First-principles data

SiMe3(OEt) adsorbed on bare TiN(100), adsorbed without dissociation, 0.86/nm² by rev-vdW-DF2 (remark: the same calculation in r2SCAN+rVV10 missed its lab check) → binding energy to the surface (negative if bound) -0.87 eV
SiH3(NMe2) adsorbed on Si(110), with one H on each top Si atom, adsorbed without dissociation, 0.80/nm² by r2SCAN+rVV10 (remark: not checked against measurements) → binding energy to the surface (negative if bound) -0.35 eV
H2S adsorbate on a clean GaSb(110) substrate, adsorbed without dissociation, 0.63/nm² by rev-vdW-DF2//r2SCAN+rVV10 (remark: the same calculation in r2SCAN+rVV10 missed its lab check) → binding energy to the surface (negative if bound) -0.67 eV
NEtMe2 adsorbed on hydroxylated α-Al2O3(0001), with 15.3 bridging OH per nm², adsorbed without dissociation, 0.73/nm² by r2SCAN+rVV10 in VASP (remark: not checked against measurements) → binding energy to the surface (negative if bound) -0.74 eV